crystal & symmetry & case & method & remark & result \\
\hline
4H-SiC & P63mc & Cd on Si's site, on the 2b site with 4 C neighbours at a mean 1.89 Å & DD-RSH-CAM & - & 0–0 transition energy for electron capture starting from charge state -1 1.76 eV; relaxation energy E$_{rel}$ (electron capture, initial charge -1) 0.35 eV; average vibrational quantum for electron capture by a centre of charge -1 82 meV; lower bound on the Huang–Rhys factor S for electron capture in charge state -1 4.3; classical NMP barrier (e⁻ capture, initial charge state -1) 1.39 eV; emission maximum assuming radiative electron capture by a center of charge -1 1.40 eV \\
ordered Hf$_{0.5}$Zr$_{0.5}$O$_{2}$ & P-1, no. 2 & Cu-on-Hf substitution, an ordered alloy & r2SCAN with HSE06 band edges & this method missed its lab check on levels & 0–0 transition energy for electron capture starting from charge state -1 3.47 eV; relaxation energy E$_{rel}$ (electron capture, initial charge -1) 0.94 eV; average vibrational quantum for electron capture by a centre of charge -1 52 meV; classical NMP barrier (e⁻ capture, initial charge state -1) 1.71 eV; PL FWHM (300 K, electron capture, initial charge -1) 0.59 eV \\
3R-molybdenum disulfide & - & Ga-on-Mo substitution & r2SCAN+rVV10 with HSE06 band edges & this method missed its lab check on levels & 0–0 transition energy for electron capture starting from charge state 0 1.01 eV; relaxation energy E$_{rel}$ (electron capture, initial charge 0) 0.06 eV; PL FWHM (300 K, electron capture, initial charge 0) 0.13 eV \\
h-boron nitride & - & Na-on-B substitution & DD-RSH-CAM & a charge may not be stable & ZPL position for hole capture by a center of charge -1 3.54 eV; E$_{rel}$ (h⁺ capture at q = -1) 1.35 eV; average phonon energy for hole capture in charge state -1 71 meV; classical activation barrier to radiationless hole capture at a centre of charge -1 0.89 eV; photoluminescence peak energy for radiative recombination of a valence-band hole with the defect in charge state -1 2.19 eV; luminescence band width at 300 K for capture of a hole by the defect with charge -1 0.78 eV \\
ordered In$_{0.125}$Al$_{0.875}$N & Cm, no. 8 & W-on-In substitution, an ordered alloy & r2SCAN with HSE06 band edges & - & ZPL position for hole capture by a center of charge +1 2.36 eV; E$_{rel}$ (h⁺ capture at q = +1) 0.75 eV; average phonon energy for hole capture in charge state +1 88 meV; lower bound on the electron–phonon coupling strength (Huang–Rhys S) for hole capture at defect charge +1 8.5; classical activation barrier to radiationless hole capture at a centre of charge +1 0.87 eV; luminescence band width at 300 K for capture of a hole by the defect with charge +1 0.62 eV \\